Crystal & Symmetry & Case & Functional & Remark & Result \\
\hline
monoclinic GaInO$_4$Zn & P2/m, No. 10 & vacancy–W complex (V$_{\mathrm{Ga}}$–W$_{\mathrm{In}}$), with an ordered cation distribution, In sublattice site surrounded by 6 O at 2.19 Å on average, net spin moment 1 μB when the charge is +1 and 0 μB when it is 0, in a metastable geometry when it is +1 & DD-r2SCAN + one-dimensional multiphonon theory with HSE06 coupling & the same atoms are lower as another defect; other routes probably dominate; such values missed their lab check badly, and real capture can be far faster & direct non-radiative multiphonon capture cross-section for electrons at 300 K, defect initially in charge state +1 1.8e-18 cm² \\
hexagonal Si$_2$Ta & P6$_2$22, No. 180 & N bound to the Ta vacancy, N coordinated by 4 Si, vacancy formation energy included, N from NH$_3$ releasing H$_2$, removed Ta referenced to elemental Ta & r²SCAN & not checked against measurements & solution energy E$_{sol}$ excluding zero-point energy 5.15 eV; ZPE-corrected solution energy 4.73 eV \\
elementary step MoO(OH)Br$_2$(ads) + H(ads) → MoOBr$_2$(ads) + H$_2$O(ads) on tetragonal MoSi$_2$(110) (Mo/Si termination) & - & - & harmonic transition-state theory on r2SCAN+rVV10//rev-vdW-DF2 & the same calculation in rev-vdW-DF2 missed its lab check on barriers; the saddle is only one stage's, and another may be higher; DFT didn't follow the whole path & lg(k$_f$/s⁻¹) at 200 °C, site-normalised, unit coverages -6.8; lg(k$_f$/s⁻¹) at 300 °C, site-normalised, unit coverages -3.4; lg(k$_f$/s⁻¹) at 400 °C, site-normalised, unit coverages -0.9; common logarithm of the rate constant of the back reaction in s⁻¹ per site, at 300 °C and unit coverages 0.6 \\
3C-GaP & - & Ga-site Sb (Sb$_{\mathrm{Ga}}$), net magnetization 1 μB (q = +1), 0 μB (q = 0) & HISS & - & ΔQ in the one-dimensional configuration coordinate diagram (+1/0) 4.07 amu^½ Å; largest shift in atomic position between the relaxed +1 and 0 charge states 0.26 Å \\
gas-phase protonolysis TS for Rh(CH$_2$CHCH$_2$)$_3$ + CH$_3$SH → Rh(CH$_2$CHCH$_2$)$_2$(CH$_3$S) + CH$_3$CHCH$_2$ & - & on the S = 0 spin surface & ωB97X-D3(BJ) & - & imaginary frequency magnitude 1236 cm-1; sum of Hirshfeld charges on the atoms of the first reactant 0.00 e \\
oxygen vacancy with incorporated nitrogen near the interface between amorphous ZrO$_2$ and the amorphous SiO$_2$ beneath it & - & depth in a-ZrO$_2$ = 1.2 Å, relative to interface 1 & HISS & one site in one model; a metastable level in HSE06; the defect moves or rebonds away from this site; includes a wider rearrangement of the stack; the same calculation in HSE06 missed its lab check & +2/+1 trap level above the valence band edge of amorphous ZrO$_2$ 3.00 eV; +1/0 trap level above the valence band edge of amorphous ZrO$_2$ 2.62 eV \\
the reaction Ti(N(CH3)2)2Cl2(g) + 3 SiH3Cl(g) → TiSi2(s) + 2 CH3NCH2(g) + SiCl2(g) + 4 H2(g) + 3 HCl(g) & - & - & r2SCAN+rVV10//rev-vdW-DF2 & this method missed its lab check, putting depositions too far uphill & ZPE-uncorrected reaction energy (electronic energies only) 7.09 eV; ΔG$_{rxn}$ (200 °C, each gas at 1 bar) 3.02 eV; ΔG$_{rxn}$ (300 °C, each gas at 1 bar) 2.28 eV; ΔG$_{rxn}$ (400 °C, each gas at 1 bar) 1.54 eV \\
amorphous GaZnO_x (Ga/Zn = 2/1) & - & Ga atom (bonded to 4 O; 2.52 Å from the defect) at interstitial H (charge +1; as a hydroxyl; nearest metals Zn at 2.4 Å, Ga at 2.4 Å, Ga at 2.5 Å, Zn at 2.6 Å and Ga at 2.7 Å) & r²SCAN & such values missed their lab check; a learned potential made the glass & ⁷¹Ga quadrupole coupling constant (C_Q) -11.2 MHz; EFG asymmetry parameter η 0.38 \\
amorphous In-Ga oxide (In:Ga = 3:1) & - & O atom (bonded to 2 In and 1 Ga at 1.82 to 2.30 Å), defect-free, quenched sample 8 & HSE06 on r2SCAN geometries & such values missed their lab check; a learned potential made the glass & ¹⁷O NMR quadrupolar coupling parameter C_Q 4.93 MHz \\
vacant oxygen site near the boundary between the Al$_2$O$_3$ overlayer and indium-terminated InAs(001) & - & 0.4 Å into the amorphous Al2O3 from interface 1, the upper cation-terminated (001) face of InAs against Al2O3, total charge +1, reaction: H in the O vacancy → the vacancy + H on a nearby anion & r2SCAN + harmonic transition-state theory & one path at one site in one model; an end point may not be fully relaxed; may include a change elsewhere in the stack; only H's modes are counted; no tunnelling; not checked against measurements & forward H/D kinetic isotope effect at 125 °C 1.5; forward H/D kinetic isotope effect at 400 °C 1.4; KIE (k$_H$/k$_D$) of the reverse reaction at 125 °C 6.4; KIE (k$_H$/k$_D$) of the reverse reaction at 400 °C 3.0 \\
bare Mo(110) & - & C atom (bonded to 3 H and C; one of 4 alike) of intact adsorbed SiH2(NEt2)2, coverage 0.65 per nm² & r2SCAN+rVV10 & at best metastable, as a reacted form is lower & shortest C–H bond 1.09 Å; d$_{max}$(C–H) 1.10 Å; C–C bond length 1.52 Å; vertical position with respect to the top non-H surface atom prior to adsorption 3.4 Å \\
4H-SiC(0001), with one OH on each top Si atom & - & band of the bend of OH bonded to Si (mixed with the Si-O stretch of OH bonded to Si; the lower in wavenumber of 2 such; one mode per cell) at the reacting site after the step O-H* + SiMe3(NMe2) → O-SiMe3* + HNMe2, 1.0 nm² cell & PBEsol & an idealized termination; the product may have lower forms & wave number (harmonic) 894 cm-1 \\
reaction Al(N(CH3)2)3* → Al(N(CH3)2)2* + N(CH3)2* on Al-terminated RuAl(100) precovered with 1.9 dmbd per nm² & - & 1.61 nm² cell, dmbd: 2,3-dimethylbutadiene & harmonic transition-state theory on r2SCAN+rVV10//rev-vdW-DF2 & the same calculation in rev-vdW-DF2 missed its lab check on clean surfaces' barriers; the layer rearranges into a higher form than its reference, and a lower one may exist; may be too fast, as any rise to the separated fragments isn't counted & base-10 logarithm of the forward reaction rate constant in s⁻¹ at 200 °C -7.7; base-10 logarithm of the forward reaction rate constant in s⁻¹ at 300 °C -4.8; base-10 logarithm of the forward reaction rate constant in s⁻¹ at 400 °C -2.8; log10(reaction probability per collision from the gas) at 300 °C, site blocking by the layer ignored -15.5 \\
α-cristobalite SiO2(101) with 4.9 single silanols per nm² & - & Ta atom (bonded to 5 O, and to O of the surface) of intact adsorbed Ta(OMe)5, coverage 0.61 per nm² & r2SCAN+rVV10 & - & shortest Ta–O bond 1.88 Å; d$_{max}$(Ta–O) 1.97 Å; d(Ta–O_surf) 2.34 Å; vertical position with respect to the top non-H surface atom prior to adsorption 2.2 Å \\
atomic O adsorbed on Ir(111) precovered with 2.5 Me-amd per nm² & - & 1.61 nm² cell, Me-amd: N,N'-dimethylacetamidinate & rev-vdW-DF2 & this method missed its lab check on clean surfaces; the clean surface's cell may differ in width & adsorption energy difference from the bare surface (positive if weaker) -0.04 eV \\
amorphous InZnO_x (In/Zn = 1/2) & - & H atom (of a hydroxyl; nearest O at 0.965 and 2.73 Å; its O has Zn at 2.05 Å (which has 4 O), In at 2.14 Å (5 O)) at interstitial H (charge -1; as a hydroxyl; nearest metals Zn at 2.7 Å, In at 2.7 Å, Zn at 2.8 Å, Zn at 3.1 Å and Zn at 3.1 Å) & LAK on r2SCAN geometries & such values missed their lab check, which had only other elements; a learned potential made the glass; it may ionize in a larger cell; metals trap two of the electrons, and in HSE06 such forms are almost never as stable as charge +1; includes a lasting rearrangement of the glass & electric quadrupole coupling constant C_Q of the ²H nucleus 0.312 MHz; EFG asymmetry parameter η 0.06 \\